First-principles data

[ωB97M-V//r2SCAN+rVV10] methylated a-SiO2 (SiOCH model) with 2.8 Si-CH3 and 1.4 OH per nm², reaction O-H* + Ta(NMe2)5 → O-Ta(NMe2)4* + HNMe2 (Ta(NMe2)5 = pentakis(dimethylamido)tantalum), 1.45 nm² cell (remark: r2SCAN+rVV10 missed its lab check on barriers; one patch of a glass that a learned potential made; the slab may have a lower form): reaction barrier from the adsorbed state = 0.13 eV, apparent barrier (transition state vs. separated reactants) = -0.85 eV
[HSE06-D3(BJ)//r2SCAN+rVV10] clean anatase TiO2(101) surface, reaction HfCl4 → HfCl3* + Cl* (dissociative adsorption), 1.16 nm² cell (remark: r2SCAN+rVV10 missed its lab check on barriers; a higher saddle may lie on the way): energy barrier measured from the adsorbed state = 1.03 eV, apparent activation energy (TS relative to the separated reactants) = -1.87 eV, Ea,rev = 0.26 eV
[HSE06-D3(BJ)//r2SCAN+rVV10] clean Ge-terminated Si(001)-(2×1), reaction SiHCl3(g) → SiHCl2* + Cl* (dissociative adsorption; the two halves go to the two atoms of one dimer) at whichever two nearby dimer atoms give the lowest path (bare Ge and bare Ge), 2.36 nm² cell (remark: r2SCAN+rVV10 missed its lab check on barriers): energy barrier measured from the adsorbed state = 0.37 eV, apparent activation energy (TS relative to the separated reactants) = -0.19 eV, Ea,rev = 1.72 eV, overall kinetic barrier (largest cumulative energy climb between any state and a later one) = 0.37 eV
[rev-vdW-DF2//r2SCAN+rVV10] Cl-terminated Si(100)-(2×1) (one Cl per dimer atom), etch step (*Si)2(*SiCl)Si• + CH3F(g) → (*Si)2(*SiCl)SiF + CH3(g) (the dangling bond taking F from CH3F), 1.18 nm² cell (remark: r2SCAN+rVV10 missed its lab check on barriers; semilocal DFT tends to lower or remove radicals' barriers): activation energy Ea with respect to the adsorbed reactant state = 0.41 eV, E(TS) − E(separated reactants) = 0.20 eV, reverse barrier from the adsorbed products = 1.01 eV, overall reaction barrier, taken as the greatest climb from any state to a later one on the energy profile including desorption = 0.41 eV
[HSE06-D3(BJ)//r2SCAN+rVV10 with a CCSD(T) cluster correction] Cl-terminated Si(001)-(2×1) with one subsurface C atom directly below the reaction site, reaction H(g) + Cl* → HCl(g) (abstraction by a radical) at a surface Si atom, 2.36 nm² cell (remark: r2SCAN+rVV10 missed its lab check on barriers): energy barrier measured from the adsorbed state = 0.57 eV, apparent activation energy (TS relative to the separated reactants) = 0.55 eV, reverse barrier from the adsorbed products = 1.08 eV, energetic span of the reaction path, desorption included (largest rise from any state to a later one) = 0.57 eV
[r2SCAN+rVV10] a-SiC:H with 42 at.% H (modeled as Si40C44H60), reaction Si-H + NH3 → Si-NH2 + H2 of one molecule with one Si-H bond, at the bond with the lowest transition state found (remark: barely checked against measurements; the glass is a bond-switching model; probably about 0.2 eV too low, to judge by coupled cluster on molecules): barrier to reaction from the molecule's energetically most favourable state beside the bond = 1.40 eV
[RPBE//r2SCAN+rVV10] diamond (111) (H-terminated apart from the reacting site), reaction C2H4(g) → C2H4* (addition to dangling bonds; one C atom bonds to the bare site) at a bare C atom, a neighbouring C bears H, 0.88 nm² cell (remark: r2SCAN+rVV10 missed its lab check on barriers; a barrierless path may exist): energy barrier measured from the adsorbed state = 0.61 eV, apparent activation energy (TS relative to the separated reactants) = 0.75 eV, Ea,rev = 0.42 eV, overall kinetic barrier (largest cumulative energy climb between any state and a later one) = 0.75 eV
[r2SCAN+rVV10] AlN(0001) with 75% of the surface Al atoms bearing NH2 and 25% bearing NH3, reaction N-H* + Hf(MeCp)2Me(OMe) → N-Hf(MeCp)2Me* + MeOH (with that N pulled off the surface, so that the unit has no bond to the surface; Hf(MeCp)2Me(OMe) = methoxo(methyl)bis(methylcyclopentadienyl)hafnium), 1.00 nm² cell (remark: this method missed its lab check on barriers; a higher saddle may lie on the way; the polar slab has an unscreened field): reaction barrier from the adsorbed state = 2.49 eV, apparent barrier (transition state vs. separated reactants) = 1.67 eV
[r2SCAN+rVV10] hydroxylated monoclinic HfO2(-111) with 2.3 terminal and 2.3 bridging OH/nm², reaction O-H* + WF6 → O-WF5* + HF (first ligand exchange), 1.31 nm² cell (remark: this method missed its lab check on barriers; other bonds change too; the saddle covers only part of the step): energy barrier measured from the adsorbed state = 1.05 eV, apparent activation energy (TS relative to the separated reactants) = -1.78 eV, reverse barrier from the adsorbed products = 0.40 eV
[r2SCAN+rVV10] bare Mo(110) surface, reaction Ru(C6H6)(chd) → Ru(C6H6)* + chd* (Ru(C6H6)(chd) = (benzene)(1,3-cyclohexadiene)ruthenium), 1.12 nm² cell (remark: this method missed its lab check on barriers; crowded by its periodic images; from a constrained structure, not a true saddle; the adsorbed molecule has a nearly broken bond): reaction barrier from the adsorbed state = 0.96 eV
[HSE06-D3(BJ)//r2SCAN+rVV10] β-Si3N4(0001) with 6.0 OH/nm² and 6.0 NH/nm², reaction OH* + BuSH → SBu* + H2O (BuSH = butanethiol), 1.50 nm² cell (remark: r2SCAN+rVV10 missed its lab check on barriers; the slab has a lower form): reaction barrier from the adsorbed state = 2.42 eV, apparent barrier (transition state vs. separated reactants) = 1.77 eV
[PBE0-D3(BJ) on r2SCAN+rVV10 geometries] non-crystalline SiBCN with 8 atom % H (represented by Si28B24N54C8H10), reaction B-C + H2O → B-OH + H-C of one molecule with one B-C bond, at the bond with the lowest transition state found (remark: barely checked against measurements; the glass is a bond-switching model; this glass's gap and easiest reactions may be those of defects; probably about 0.2 eV too low, to judge by coupled cluster on molecules; the molecule may have easier ways to react): barrier to reaction from the molecule's energetically most favourable state beside the bond = 1.11 eV